DFT results

r2SCAN+rVV10 run on indium(III) antimonide, Ba(In) finished: Q_Bader(Ba), q = +1 = 1.30 e